Calculated properties

vdW-DF2 predicts that a (110) slab of tetragonal Sr-Ca compound Sr₅Ca in P4/mmm (13.1 Å thin film) has a density of states within about 0.2 eV of the Fermi energy of 1.236 states/eV per atom. r²SCAN+D3(BJ)-ATM+SOC predicts that orthorhombic molybdenum silicide (MoSi₂) in Pnma has a density of states within about 0.4 eV of the Fermi energy of 0.094 states/eV per atom. PBEsol gives Ga incorporated on the Zn sublattice in monoclinic ZnSnAsSb in Cc (sublattice concentration 1/8) a theoretical energy of the lowest unoccupied state relative to the highest occupied state of 0.000 eV. r2SCAN gives an isolated sheet of VPt₃S₄Se₄ a lattice parameter along the a axis of 3.573 Å, a b-axis lattice constant of 12.10 Å and a thickness excluding van der Waals radii of 3.111 Å.